DFT results

| Compound | Symmetry | Theory | Formation energy [eV/atom] |
|---|---|---|---|
| PbHg2O4 | C2/m | r2SCAN | -0.62 |
| Ba2Pd2Sb | C2/c | r²SCAN+rVV10 | -0.85 |
| RbCo2Se3 | Cmcm | r2SCAN | -0.60 |
| Li2Cu2NpTe4 | C2/m | r²SCAN+rVV10 | -0.75 |